Calculated properties

According to hybrid DFT (HSE06), the (100) facet of Ni5 O8 [C2/m] (film thickness 9.0 Å) (remark: not the ground state) has an E_surf of 0.62 J/m^2.
According to r2SCAN+SOC, the (10-11) facet of Hf2 N4 Zr3 [P-3m1] (film thickness 10.9 Å) (remark: doubtful: it includes the strain energy of another functional's geometry) has an E_surf of 2.20 J/m^2.
According to DFT (r2SCAN), the (11-20) facet of Al3 As1 Ga1 P3 [P3m1] (film thickness 5.8 Å) has an E_surf of 0.91 J/m^2.
At the DFT (r2SCAN) level, the (001) surface of RbTlAu2I4 [I222] (13.0 Å film) shows an E_surf of 0.10 J/m^2.
According to DFT (r2SCAN), the (001) facet of Ge1 La1 Pt2 [Cmcm] (film thickness 12.5 Å) has an E_surf of 1.06 J/m^2.
At the DFT (r2SCAN) level, the (110) facet of Mo1 Si1 V2 [Ama2] (film thickness 9.6 Å) shows an E_surf of 2.88 J/m^2.
According to r2SCAN+SOC, the (100) surface of BaMgAsF [P4/nmm] (6.5 Å film) (remark: doubtful: it includes the strain energy of another functional's geometry) has an E_surf of 0.85 J/m^2.
At the DFT (LDA) level, the (010) surface of Hg3Se2Te [Cc] (13.3 Å film) (remark: doubtful: it includes the strain energy of another functional's geometry) shows an E_surf of 0.28 J/m^2.
According to r2SCAN+SOC, the (110) facet of Cu1 Mo1 Ti2 [P4/mmm] (film thickness 6.7 Å) (remark: doubtful: it includes the strain energy of another functional's geometry) has an E_surf of 2.19 J/m^2.
According to hybrid DFT (HSE06), the (11-20) facet of As1 Ba2 Ge1 Pd6 [R-3m] (film thickness 13.3 Å) (remark: doubtful: it includes the strain energy of another functional's geometry) has an E_surf of 0.82 J/m^2.
According to DFT-PBEsol, the (100) facet of In1 Mg2 Sn1 Sr1 [I4mm] (film thickness 4.7 Å) has an E_surf of 0.79 J/m^2.
According to MACE-MPA-0 (machine-learned potential), the (010) facet of As2 Ga3 P1 [Cc] (film thickness 11.8 Å) has an E_surf of 0.66 J/m^2.
At the DFT (LDA) level, the (111) facet of Ca1 Tl3 [Pm-3m] (film thickness 16.5 Å) (remark: doubtful: it includes the strain energy of another functional's geometry) shows an E_surf of 0.55 J/m^2.
According to DFT (r2SCAN), the (100) facet of Mg2 P1 Ru2 [P4/mbm] (film thickness 12.0 Å) has an E_surf of 1.94 J/m^2.
At the HISS level, the (101) facet of Au2 Si1 Te4 [I-42m] (film thickness 10.4 Å) (remark: doubtful: it includes the strain energy of another functional's geometry) shows an E_surf of 0.19 J/m^2.
According to DFT (r2SCAN), the (100) facet of Al2 Hf1 Ti2 [P4/mbm] (film thickness 14.7 Å) has an E_surf of 2.13 J/m^2.